{"compound": "wurtzite GaN with 16.7% Zn and 16.7% Hf on the cation sublattice", "system": "(0001) film, 0% biaxial strain, one Ga₃₂Zn₈Hf₈N₄₈ SQS", "method": "r2SCAN+rVV10", "mean Born effective charge of Ga (perpendicular to c) [e]": 2.71, "mean Born effective charge of Ga (along c) [e]": 2.83, "mean Born effective charge of Zn (perpendicular to c) [e]": 1.92, "mean Born effective charge of Zn (along c) [e]": 2.04, "mean Born effective charge of Hf (perpendicular to c) [e]": 3.58, "mean Born effective charge of Hf (along c) [e]": 4.07}
{"compound": "aqueous [Cr(H3SiO4)(H2O)5]²⁺", "system": "octahedral, quartet, ligand bound by 1 O, protonated at O ×3; ligand, in any protonation state: silicate", "method": "B3LYP-D4/C-PCM with no outer waters", "bond length from Cr to the ligand's O [Å]": 1.878, "shortest bond length from Cr to water [Å]": 2.011, "longest bond length from Cr to water [Å]": 2.045}
{"compound": "Mo(PhMe)2 adsorbed on Mo(110)", "method": "rev-vdW-DF2", "remark": "this method missed its lab check", "adsorption energy (negative if bound) [eV]": -2.06, "formation energy (against Mo(s), CH4(g) and H2(g)) [eV]": 13.06}
{"compound": "amorphous Al₂O₃ with 7.2 OH/nm²", "system": "reaction Zr(NMe2)4 → Zr(NMe2)3* + NMe2* (Zr(NMe2)4 = tetrakis(dimethylamido)zirconium), A = 1.11 nm² per cell", "method": "optB88-vdW//r2SCAN+rVV10", "remark": "r2SCAN+rVV10 missed its lab check on barriers; crowded by its periodic images; includes a surface proton's move; one patch of a glass that a learned potential made; other bonds change too; the saddle may be that of another motion; the slab has a lower form", "activation barrier (from the adsorbed state) [eV]": 0.97}
{"compound": "amorphous indium-zinc oxide (1:3 In:Zn)", "system": "O atom (bonded to 1 In and 3 Zn at 1.97 to 2.11 Å), pristine structure from quench run 1", "method": "r2SCAN with semicore states", "remark": "such values missed their lab check; a learned potential made the glass", "quadrupole coupling C_Q of ¹⁷O [MHz]": -2.38}
{"compound": "AlMe2(OiPr) adsorbed on bare MgO(100)", "system": "coverage 0.71 per nm², intact", "method": "r2SCAN+rVV10", "remark": "not checked against measurements; counts from the monomer, though the vapour can be largely dimers", "adsorption energy (negative if bound) [eV]": -2.69}
{"compound": "gaseous GaMe2(OSiMe3)", "system": "name: dimethyl(trimethylsiloxo)gallium", "method": "ωB97M-V//ωB97X-D3(BJ)", "C 2p share of the orbital emptied by vertical ionization [%]": 50, "O 2p share of the orbital emptied by vertical ionization [%]": 35, "C 2s share of the orbital emptied by vertical ionization [%]": 4, "root-mean-square radius of the orbital emptied by vertical ionization [Å]": 2.4}
{"compound": "carbon-depositing step CC(CF₃)O* → CF₃CO* + C* on the (111) face of iridium", "method": "optB88-vdW//rev-vdW-DF2", "remark": "not checked against measurements", "reaction energy (each species adsorbed separately) [eV]": -0.13}
{"compound": "α-cristobalite SiO₂(101) surface with 4.9 single silanol groups per nm²", "system": "C atom (in C3H9NSi; bonded to 3 H and Si) of the adsorbed product of the step O-SiMe2(NMe2)* + H → O-SiMe(NMe2)* + CH4 (earlier: SiMe2(NMe2)2 binds at O-H and loses NMe2 as HNMe2), at a coverage of 0.61/nm²", "method": "r2SCAN on r2SCAN+rVV10 geometries", "remark": "the product may have lower forms", "Bader charge of C (ground state) [e]": -0.79, "Bader charge of C (with the core hole, counting its charge) [e]": -1.43, "adsorbate's gain of Bader electrons with the core hole (which overstates the charge transfer)": 0.09}
{"compound": "one Pd atom on substrate-free monolayer 1H-MoSe₂ with a Mo-centred vacancy including three of its first-shell Se atoms (cut from the top face)", "method": "RPBE on r2SCAN+rVV10 geometries", "remark": "the same calculation in r2SCAN+rVV10 missed its lab check", "binding energy (at its deepest site, against the free atom, positive if bound) [eV]": 3.75, "energy relative to the free atom (at the transition state for passing through) [eV]": -3.10, "energy relative to an adatom on the pristine sheet (at its deepest site) [eV]": -2.36, "energy relative to an adatom on the pristine sheet (at the transition state for passing through) [eV]": -1.72}
{"compound": "Mn/1H-NbS₂ free-standing monolayer with one S2 double vacancy, both S atoms of a column removed (one Mn atom)", "method": "RPBE on rev-vdW-DF2 geometries", "remark": "not checked against measurements; assumes that the spin changes freely", "barrier to pass through the sheet from where it lands [eV]": 2.17}
{"compound": "Mg-doped layered hexagonal ZnO (16.7% of cation sites, layers held flat)", "system": "ε_xx = ε_yy = +3% referred to the wurtzite phase's (0001) plane, one SQS realization, Zn₄₀Mg₈O₄₈", "method": "HSE06 on r2SCAN+rVV10 geometries", "remark": "this method missed its lab check", "computed band gap (counting any defect levels) [eV]": 3.3}